Within r2SCAN + spin-orbit coupling + Boltzmann transport with a constant relaxation time, Sn₂ZnLu (P4/nmm) (at the r2SCAN equilibrium geometry) (remark: the same calculation in r2SCAN missed its lab check on Hall coefficients for a constant mean free path) is found to have an ordinary R_H at 295 K (H ∥ a, low-field limit, negative if electron-like) of -0.125 ×10⁻¹⁰ m³/C, a low-field ordinary R_H (295 K, H ∥ c) of 0.301 ×10⁻¹⁰ m³/C and a direction-averaged ordinary low-field Hall coefficient R_H at 295 K (negative for electrons) of 0.017 ×10⁻¹⁰ m³/C.
Within HSE06 + Boltzmann transport with a constant mean free path, Ru₂SrGe₂ (I4/mmm) (at the r2SCAN equilibrium geometry) (remark: the same calculation in r2SCAN missed its lab check; the mean Hall coefficient's sign depends on the scattering that is assumed) is found to have an ordinary R_H at 295 K (H ∥ a, low-field limit, negative if electron-like) of -13.2 ×10⁻¹⁰ m³/C, a low-field ordinary R_H (295 K, H ∥ c) of 19.5 ×10⁻¹⁰ m³/C and a direction-averaged ordinary low-field Hall coefficient R_H at 295 K (negative for electrons) of -2.31 ×10⁻¹⁰ m³/C.
Within PBEsol + Boltzmann transport with a constant relaxation time, SrPt2Cd4 (P42/mnm) (r2SCAN structure) (remark: the same calculation in r2SCAN missed its lab check on Hall coefficients for a constant mean free path; a component's sign depends on the scattering that is assumed) is found to have an ordinary R_H at 295 K (H ∥ a, low-field limit, negative if electron-like) of 1.11 ×10⁻¹⁰ m³/C, a low-field ordinary R_H (295 K, H ∥ c) of 1.95 ×10⁻¹⁰ m³/C and a direction-averaged ordinary low-field Hall coefficient R_H at 295 K (negative for electrons) of 1.39 ×10⁻¹⁰ m³/C.
Within HSE06 + Boltzmann transport with a constant relaxation time, HgPd (P2₁3) (at the r2SCAN equilibrium geometry) (remark: the same calculation in r2SCAN missed its lab check on Hall coefficients for a constant mean free path) is found to have a low-field Hall coefficient R_0 at T = 295 K of -0.215 ×10⁻¹⁰ m³/C.
Pd₂LuSi (Pnma) (r2SCAN-optimized geometry, lattice parameters a > b > c) was studied in PBEsol + Boltzmann transport with a constant relaxation time (remark: the same calculation in r2SCAN missed its lab check on Hall coefficients for a constant mean free path; so anisotropic that a polycrystal's value can lie far from the mean), where its ordinary R_H at 295 K (H ∥ a, low-field limit, negative if electron-like) equals -9.38 ×10⁻¹⁰ m³/C, its ordinary low-field Hall coefficient R_H for B ∥ b at 295 K (negative for electrons) equals -5.58 ×10⁻¹⁰ m³/C, its low-field ordinary R_H (295 K, H ∥ c) equals -4.61 ×10⁻¹⁰ m³/C and its direction-averaged ordinary low-field Hall coefficient R_H at 295 K (negative for electrons) equals -6.52 ×10⁻¹⁰ m³/C.
CaNi2Si (P63/mmc) (r2SCAN structure) was studied in r2SCAN + Boltzmann transport with a constant relaxation time (remark: this method missed its lab check on Hall coefficients for a constant mean free path; so anisotropic that a polycrystal's value can lie far from the mean), where its ordinary R_H at 295 K (H ∥ a, low-field limit, negative if electron-like) equals -0.924 ×10⁻¹⁰ m³/C, its low-field ordinary R_H (295 K, H ∥ c) equals 0.737 ×10⁻¹⁰ m³/C and its direction-averaged ordinary low-field Hall coefficient R_H at 295 K (negative for electrons) equals -0.371 ×10⁻¹⁰ m³/C.
Within r2SCAN + Boltzmann transport with electron-phonon scattering, MgCu2-type Mo₂Hf (remark: this method missed its lab check on Hall coefficients for a constant mean free path) is found to have a low-field Hall coefficient R_0 at T = 295 K of 1.36 ×10⁻¹⁰ m³/C and a lattice-scattering-limited Hall mobility at 295 K of 11 cm² V⁻¹ s⁻¹.
TaRuB (Pmma) (r2SCAN structure, axes b < c < a) was studied in PBEsol + Boltzmann transport with a constant relaxation time (remark: the same calculation in r2SCAN missed its lab check on Hall coefficients for a constant mean free path; a component's sign depends on the scattering that is assumed; so anisotropic that a polycrystal's value can lie far from the mean), where its ordinary R_H at 295 K (H ∥ a, low-field limit, negative if electron-like) equals 0.534 ×10⁻¹⁰ m³/C, its ordinary low-field Hall coefficient R_H for B ∥ b at 295 K (negative for electrons) equals -10.8 ×10⁻¹⁰ m³/C, its low-field ordinary R_H (295 K, H ∥ c) equals -1.78 ×10⁻¹⁰ m³/C and its direction-averaged ordinary low-field Hall coefficient R_H at 295 K (negative for electrons) equals -4.00 ×10⁻¹⁰ m³/C.
Within r2SCAN + spin-orbit coupling + Boltzmann transport with a constant relaxation time, InRh₂La₂ (P4/mbm) (at the r2SCAN equilibrium geometry) (remark: the same calculation in r2SCAN missed its lab check on Hall coefficients for a constant mean free path) is found to have an ordinary R_H at 295 K (H ∥ a, low-field limit, negative if electron-like) of -6.52 ×10⁻¹⁰ m³/C, a low-field ordinary R_H (295 K, H ∥ c) of -18.9 ×10⁻¹⁰ m³/C and a direction-averaged ordinary low-field Hall coefficient R_H at 295 K (negative for electrons) of -10.7 ×10⁻¹⁰ m³/C.
NbSe₃ (P2₁/m) (structure optimized with r2SCAN, axes chosen so that c > a > b) was studied in r2SCAN + Boltzmann transport with a constant relaxation time (remark: this method missed its lab check on Hall coefficients for a constant mean free path; without dispersion, so weakly bound layers or chains may lie too far apart; so anisotropic that a polycrystal's value can lie far from the mean; numerically unsure, as it hardly conducts in one direction), where its direction-averaged ordinary low-field Hall coefficient R_H at 295 K (negative for electrons) equals -29.5 ×10⁻¹⁰ m³/C.
CuLaSi (P6₃/mmc) (at the r2SCAN equilibrium geometry) was studied in HSE06 + Boltzmann transport with a constant mean free path (remark: the same calculation in r2SCAN missed its lab check; the mean Hall coefficient's sign depends on the scattering that is assumed; so anisotropic that a polycrystal's value can lie far from the mean), where its ordinary R_H at 295 K (H ∥ a, low-field limit, negative if electron-like) equals -16.9 ×10⁻¹⁰ m³/C, its low-field ordinary R_H (295 K, H ∥ c) equals -9.04 ×10⁻¹⁰ m³/C and its direction-averaged ordinary low-field Hall coefficient R_H at 295 K (negative for electrons) equals -14.3 ×10⁻¹⁰ m³/C.
Within HSE06 + Boltzmann transport with a constant mean free path, BaGe (Cmcm) (crystal structure from r2SCAN, cell edges c, a, b in order of increasing length) (remark: the same calculation in r2SCAN missed its lab check; the mean Hall coefficient's sign depends on the scattering that is assumed; so anisotropic that a polycrystal's value can lie far from the mean) is found to have an ordinary R_H at 295 K (H ∥ a, low-field limit, negative if electron-like) of -60.3 ×10⁻¹⁰ m³/C, an ordinary low-field Hall coefficient R_H for B ∥ b at 295 K (negative for electrons) of 20.9 ×10⁻¹⁰ m³/C, a low-field ordinary R_H (295 K, H ∥ c) of -63.9 ×10⁻¹⁰ m³/C and a direction-averaged ordinary low-field Hall coefficient R_H at 295 K (negative for electrons) of -34.4 ×10⁻¹⁰ m³/C.
Within PBEsol + Boltzmann transport with electron-phonon scattering, hcp Sr (remark: the same calculation in r2SCAN missed its lab check on Hall coefficients for a constant mean free path; may not be converged) is found to have an ordinary R_H at 295 K (H ∥ a, low-field limit, negative if electron-like) of 17.9 ×10⁻¹⁰ m³/C, a low-field ordinary R_H (295 K, H ∥ c) of 34.5 ×10⁻¹⁰ m³/C, a direction-averaged ordinary low-field Hall coefficient R_H at 295 K (negative for electrons) of 23.4 ×10⁻¹⁰ m³/C and a phonon-limited μ_H at 295 K (from directional averages) of 86 cm² V⁻¹ s⁻¹.
Zr7P4 (C2/m) (r2SCAN structure, axes b < c < a) was studied in r2SCAN + Boltzmann transport with a constant mean free path (remark: this method missed its lab check; the mean Hall coefficient's sign depends on the scattering that is assumed; the bands' parts of the mean Hall coefficient nearly cancel, so unequal scattering could change even its sign; so anisotropic that a polycrystal's value can lie far from the mean), where its direction-averaged ordinary low-field Hall coefficient R_H at 295 K (negative for electrons) equals -1.01 ×10⁻¹⁰ m³/C.
Ni₇Y₃B₂ (P6₃/mmc) (at the r2SCAN equilibrium geometry) was studied in PBEsol + Boltzmann transport with a constant relaxation time (remark: the same calculation in r2SCAN missed its lab check on Hall coefficients for a constant mean free path), where its ordinary R_H at 295 K (H ∥ a, low-field limit, negative if electron-like) equals -4.28 ×10⁻¹⁰ m³/C, its low-field ordinary R_H (295 K, H ∥ c) equals -3.15 ×10⁻¹⁰ m³/C and its direction-averaged ordinary low-field Hall coefficient R_H at 295 K (negative for electrons) equals -3.90 ×10⁻¹⁰ m³/C.
Within HSE06 + Boltzmann transport with a constant mean free path, Pb₂Y (Cmcm) (crystal structure from r2SCAN, cell edges c, a, b in order of increasing length) (remark: the same calculation in r2SCAN missed its lab check; a component's sign depends on the scattering that is assumed) is found to have an ordinary R_H at 295 K (H ∥ a, low-field limit, negative if electron-like) of -0.305 ×10⁻¹⁰ m³/C, an ordinary low-field Hall coefficient R_H for B ∥ b at 295 K (negative for electrons) of -0.852 ×10⁻¹⁰ m³/C, a low-field ordinary R_H (295 K, H ∥ c) of 0.154 ×10⁻¹⁰ m³/C and a direction-averaged ordinary low-field Hall coefficient R_H at 295 K (negative for electrons) of -0.334 ×10⁻¹⁰ m³/C.